Computed values

formula & system & functional & remark & defect-induced Ru 3d core-level binding energy shift (initial-state approximation, mean of 3 atoms at 3.8 Å from the defect centre, lower-valued of 2 groups there) [eV] & change in Ru 3d binding energy on introducing the defect (initial-state model, single atom, higher in value of 2 kinds of site 3.8 Å from the defect centre) [eV] \\
\hline
amorphous SiO$_{2}$ sandwiched between Ru(0001) electrodes with 1.1 additional O atoms/nm² & Ru vacancy (4.2 Å into the electrode from the electrode's outer plane; nearest its centre are Ru at 2.6 Å, Ru at 2.6 Å and Ru at 2.6 Å) in a stack & PBEsol on r2SCAN geometries & atoms' shifts narrowly missed their lab check; one small model of the interface & -0.02 & 0.05 \\